Calculated properties

formula	space group	system	functional	result
double perovskite Bi2NiMnO6	P21/c, no. 14	-	r²SCAN+U	shear modulus 68 GPa; E-modulus 177 GPa
tetragonal Ca2TiPt7P3	I-4m2, no. 119	(116) surface plane	the study of adsorption in HSE06+D4 (starting from r²SCAN's structures)	CO adsorption energy (HSE06+D4) -1.275 eV